Compound, Symmetry, Case, Method, Remark, Result
carbon (C), -, "substitutional N (NC) in a sheet, 1 of 32 replaced", HSE03, -, calculated energy gap between occupied and unoccupied states 0.000 eV
Bi4Se3Te3, Cm, "neutral Te-on-Bi antisite (site 3 of 4), 30-atom cell", rVV10, -, calculated energy gap between occupied and unoccupied states 0.000 eV
ordered GeS0.5Te0.5, "Cm, monoclinic", "substitutional I impurity at the S site (IS), -2% biaxial strain in the (100) plane ({0001} of the parent hexagonal lattice), 8.33% I doping", PBEsol, -, calculated energy gap between occupied and unoccupied states 0.000 eV
In2Mn2O7, "Fd-3m, cubic", "neutral interstitial Mn (Mn_i), periodic cell with 44 atoms", PBE, -, calculated energy gap between occupied and unoccupied states 0.000 eV
ordered In0.5Ga0.25Al0.25Sb, "R3m, rhombohedral", "substitutional Si impurity at the Ga site (SiGa), 1 of 4 replaced", PBEsol, -, calculated energy gap between occupied and unoccupied states 0.000 eV
gallium arsenide (GaAs), "I-4m2, tetragonal", "(001) biaxial strain, ε_∥ = -2%", LDA, -, calculated energy gap between occupied and unoccupied states 0.054 eV
GeSi2N4, "Pm, monoclinic", "neutral N vacancy defect (VN) (site 4 of 8), periodic cell with 28 atoms", PBEsol, -, calculated energy gap between occupied and unoccupied states 0.000 eV
ordered Ge0.9Si0.1, "Cm, monoclinic", "neutral interstitial Si (Si_i), periodic cell with 30 atoms", PBE+D3, -, calculated energy gap between occupied and unoccupied states 0.000 eV
rhombohedral germanium telluride, -, "neutral Ge antisite on the Te site (GeTe), -1.5% biaxial strain in the (0001) plane, 32-atom supercell", PBEsol, -, calculated energy gap between occupied and unoccupied states 0.000 eV
MgCd2S3, "I-4m2, tetragonal", "substitutional As impurity at the S site (AsS) (next to 4 Cd), 1 of 15 replaced", PBEsol0, -, calculated energy gap between occupied and unoccupied states 1.415 eV; total magnetization of the cell 1 μB; largest single-site spin moment (m_max) 0.267 μB
WMoSe3Te, P3m1, "neutral Mo-on-Te antisite (next to 3 W), 36-atom cell", SCAN, -, calculated energy gap between occupied and unoccupied states 0.000 eV
half-Heusler TiPtSn, F-43m, "neutral Ti-on-Pt antisite, 24-atom cell", PBEsol, -, calculated energy gap between occupied and unoccupied states 0.000 eV
NaSi2N3, Cm, "neutral N vacancy (5-fold site), 36-atom cell", PBE0, -, calculated energy gap between occupied and unoccupied states 2.426 eV; total magnetization of the cell 1 μB; largest single-site spin moment (m_max) 0.186 μB
ordered CdSe0.4Te0.6, "Cm, monoclinic", "substitutional Sb impurity at the Te site (SbTe) (site 1 of 3), 1 of 9 replaced", LDA, "doubtful: the moment doesn't fit the electron count, so bands are partly filled on this k-mesh", calculated energy gap between occupied and unoccupied states 0.000 eV
ordered SnS0.25Se0.25Te0.5, "P2/m, monoclinic", "neutral S vacancy defect (VS), -1.5% biaxial strain in the (001) plane of the ordered structure, 32-atom supercell", LDA, -, calculated energy gap between occupied and unoccupied states 0.000 eV
cobalt triantimonide (CoSb3), "Im-3, cubic", "neutral Co vacancy defect (VCo), periodic cell with 32 atoms", AM05, -, calculated energy gap between occupied and unoccupied states 0.000 eV
Al3As2Sb, "Cm, monoclinic", "neutral Sb antisite on the Al site (SbAl) (next to 3 As and 1 Sb), periodic cell with 30 atoms", HSE06@PBE, -, calculated energy gap between occupied and unoccupied states 0.901 eV
Al7As4Sb3, "R3m, rhombohedral", "neutral Al vacancy defect (VAl) (site 2 of 7), periodic cell with 42 atoms", HSE06, -, calculated energy gap between occupied and unoccupied states 0.000 eV
Cd2SeTe, R3m, "Sb substituting for Te, 1 in 7", PBEsol, -, calculated energy gap between occupied and unoccupied states 0.000 eV
WMo3S8, Imm2, "Fe substituting for Mo (site 1 of 2), 1 in 6", HSEsol, -, calculated energy gap between occupied and unoccupied states 0.034 eV; total magnetization of the cell 2 μB; largest single-site spin moment (m_max) 2.923 μB
ordered Sn0.125Si0.375Ge0.5, "P-4m2, tetragonal", "neutral interstitial Si (Si_i), periodic cell with 32 atoms", PBEsol, -, calculated energy gap between occupied and unoccupied states 0.000 eV
ordered W0.5Mo0.5S1.5Se0.5, "P3m1, trigonal", "neutral Se vacancy defect (VSe), periodic cell with 24 atoms", PBE+D3(BJ), -, calculated energy gap between occupied and unoccupied states 0.194 eV
PbSnSSe, "R3m, rhombohedral", "neutral interstitial Se (Se_i), periodic cell with 28 atoms", LDA, -, calculated energy gap between occupied and unoccupied states 0.158 eV
ordered W0.5Mo0.5Si2, "P2, monoclinic", "substitutional Re impurity at the W site (ReW) (site 2 of 2), 1 of 6 replaced", SCAN, -, calculated energy gap between occupied and unoccupied states 0.000 eV